First-principles data

r2SCAN predicts that Co8Al [I4/mmm] has an average Bader volume of Co of 11.8 Å3 and an average Bader volume of Al of 5.7 Å3.

r2SCAN+rVV10 gives Rb3AcTh2Te6 [C2/m] an average Bader volume of Rb of 29.6 Å3, an average Bader volume of Ac of 28.3 Å3, an average Bader volume of Th of 25.8 Å3 and an average Bader volume of Te of 50.4 Å3.

r2SCAN+rVV10 predicts that AsTeS3 [P21/c] has an average Bader volume of As of 21.5 Å3, an average Bader volume of Te of 25.1 Å3 and an average Bader volume of S of 28.0 Å3.

r2SCAN+rVV10 gives C7H19Cl2CuN3 [P-1] an average Bader volume of N of 10.7 Å3, an average Bader volume of H of 5.7 Å3, an average Bader volume of Cu of 11.7 Å3, an average Bader volume of C of 7.9 Å3 and an average Bader volume of Cl of 32.8 Å3.

r2SCAN+U predicts that neptunite (KNa2LiFe2Ti2Si8O24) has an average Bader volume of O of 15.4 Å3.

r2SCAN+rVV10 predicts that FrCrP2S7 [C2] has an average Bader volume of Fr of 41.5 Å3, an average Bader volume of Cr of 9.8 Å3, an average Bader volume of P of 10.1 Å3 and an average Bader volume of S of 29.4 Å3.

r2SCAN gives LiTl2AlF6 [Fm-3m] an average Bader volume of Li of 3.7 Å3, an average Bader volume of Tl of 23.8 Å3, an average Bader volume of Al of 3.1 Å3 and an average Bader volume of F of 13.4 Å3.

r2SCAN gives Cr4Se3S3 [R3] an average Bader volume of Cr of 10.0 Å3, an average Bader volume of Se of 25.6 Å3 and an average Bader volume of S of 23.3 Å3.

r2SCAN+rVV10 gives TlPb2Cl6 [P42/mnm] an average Bader volume of Tl of 23.6 Å3, an average Bader volume of Pb of 24.3 Å3 and an average Bader volume of Cl of 34.7 Å3.

r2SCAN predicts that HfTaB4 [P6/mmm] has an average Bader volume of Hf of 11.3 Å3, an average Bader volume of Ta of 11.5 Å3 and an average Bader volume of B of 8.5 Å3.

r2SCAN predicts that Sr(BrO3)2 [Cc] has an average Bader volume of Sr of 16.9 Å3, an average Bader volume of Br of 15.2 Å3 and an average Bader volume of O of 16.0 Å3.

r2SCAN+rVV10 predicts that C12H10CuN6O3 [P-1] has an average Bader volume of Cu of 10.6 Å3, an average Bader volume of C of 9.3 Å3, an average Bader volume of O of 16.5 Å3, an average Bader volume of N of 13.3 Å3 and an average Bader volume of H of 5.0 Å3.

r2SCAN gives Na3La2(BO3)3 [Amm2] an average Bader volume of Na of 9.0 Å3, an average Bader volume of La of 17.4 Å3, an average Bader volume of B of 1.7 Å3 and an average Bader volume of O of 16.1 Å3.

r2SCAN+U gives CoIn(BO3)2 [R-3] an average Bader volume of Co of 7.2 Å3, an average Bader volume of In of 11.2 Å3, an average Bader volume of B of 1.4 Å3 and an average Bader volume of O of 11.6 Å3.

r2SCAN gives Sr3Pd2Zn3 [Cmcm] an average Bader volume of Sr of 21.4 Å3, an average Bader volume of Pd of 28.8 Å3 and an average Bader volume of Zn of 25.8 Å3.

r2SCAN+rVV10 gives SrCaAgTe3 [Cmcm] an average Bader volume of Ag of 22.7 Å3, an average Bader volume of Sr of 20.6 Å3, an average Bader volume of Ca of 14.4 Å3 and an average Bader volume of Te of 42.6 Å3.

r2SCAN gives Ba6Si2O [P21/c] an average Bader volume of Ba of 34.2 Å3, an average Bader volume of Si of 53.0 Å3 and an average Bader volume of O of 17.5 Å3.

r2SCAN predicts that Y2MgAu3Ga4 [P-4m2] has an average Bader volume of Y of 16.7 Å3, an average Bader volume of Mg of 6.1 Å3, an average Bader volume of Au of 27.4 Å3 and an average Bader volume of Ga of 18.7 Å3.

r2SCAN predicts that Zr3CSb [Cmcm] has an average Bader volume of Zr of 16.0 Å3, an average Bader volume of C of 15.5 Å3 and an average Bader volume of Sb of 30.6 Å3.

r2SCAN predicts that Ba2Pd6ZnGe [C2/m] has an average Bader volume of Ba of 26.2 Å3, an average Bader volume of Pd of 21.9 Å3, an average Bader volume of Zn of 15.9 Å3 and an average Bader volume of Ge of 17.1 Å3.

r2SCAN+rVV10 gives Cm2TeS2 [P-3m1] an average Bader volume of Cm of 20.6 Å3, an average Bader volume of Te of 41.4 Å3 and an average Bader volume of S of 27.6 Å3.

r2SCAN gives NbW5Mo2 [I4/mmm] an average Bader volume of Nb of 13.3 Å3, an average Bader volume of W of 16.9 Å3 and an average Bader volume of Mo of 15.2 Å3.

r2SCAN gives BaRh2B2 [Fddd] an average Bader volume of Ba of 22.7 Å3, an average Bader volume of Rh of 18.1 Å3 and an average Bader volume of B of 10.5 Å3.

r2SCAN gives Sc2HfZrAs4 [P2/m] an average Bader volume of Sc of 11.0 Å3, an average Bader volume of Hf of 14.2 Å3, an average Bader volume of Zr of 14.4 Å3 and an average Bader volume of As of 27.7 Å3.